Compound & Space group & System & Functional & Remark & Result & measured \\
\hline
trigonal Ga6 Se5 Te1 & P3m1 & - & HSE06+D3(BJ) & - & calculated widest gap near the Fermi level 1.502 eV; calculated gap between filled and empty levels 1.502 eV & - \\
tetragonal Br6 Rb2 Zr1 & I4/m & K-on-Rb substitution, 1 in 8 & DFT (PBEsol) & - & calculated widest gap near the Fermi level 2.739 eV; calculated gap between filled and empty levels 2.739 eV & - \\
monoclinic Cu1 Ga1 O4 Sn2 & C2/m & neutral O-site vacancy (next to 1 Cu, 2 Ga and 1 Sn), 32-atom cell & DFT (PBEsol) & - & calculated widest gap near the Fermi level 0.637 eV; calculated gap between filled and empty levels 0.637 eV & - \\
cubic B6 Co4 O13 & I-43m & - & HSE06 hybrid DFT & not the ground state & calculated widest gap near the Fermi level 4.654 eV; calculated gap between filled and empty levels 4.654 eV; largest spin moment on one atom 2.629 μB & - \\
In3Se2S & P3m1 & As substituting for Se (site 1 of 4), 1 in 12 & r2SCAN+D3(BJ) & doubtful: the cells may be in different spin or electronic states, so their differences needn't come from the stated change & calculated widest gap near the Fermi level 0.668 eV & - \\
rhombohedral Al1 Au1 S2 & R-3m & neutral Ar interstitial, 64-atom cell & DD-r2SCANH & - & calculated widest gap near the Fermi level 2.636 eV; calculated gap between filled and empty levels 2.636 eV & - \\
BeCd4Te5 & Imm2 & neutral Te vacancy (next to 1 Be), 30-atom cell & HSE06 hybrid DFT & - & calculated widest gap near the Fermi level 1.835 eV; calculated gap between filled and empty levels 1.835 eV & - \\
monoclinic S1 Se2 & P2$_{1}$ & - & r2SCAN+D3(BJ) & - & calculated widest gap near the Fermi level 1.669 eV; calculated gap between filled and empty levels 1.669 eV & - \\
monoclinic Cd3 Hg3 S5 Te1 & Cm & Li-on-Hg substitution (next to 4 S), 1 in 9 & HSE06 hybrid DFT & - & calculated widest gap near the Fermi level 1.269 eV; calculated gap between filled and empty levels 0.000 eV & - \\
rhombohedral Ba3 Ni1 O4 & R-3c & Re-on-Ni substitution, 1 in 4 & HSE03 & - & calculated widest gap near the Fermi level 0.920 eV; calculated gap between filled and empty levels 0.566 eV; net spin moment of the cell 7 μB; largest spin moment on one atom 1.544 μB & - \\
monoclinic Ga3 In2 P5 & C2 & - & r2SCAN meta-GGA & - & calculated widest gap near the Fermi level 1.718 eV; calculated gap between filled and empty levels 1.718 eV & Ga0.6In0.4P (alloy, F-43m): optical gap = 1.85 eV (continuous film 3-3.5 nm thick on GaP(111), made by In ion implantation and annealing, optical absorption edge extrapolation) \\
hexagonal Fr3 I1 O1 & P6$_{3}$/mmc & - & DFT (PBEsol) & - & calculated widest gap near the Fermi level 1.368 eV; calculated gap between filled and empty levels 1.368 eV & - \\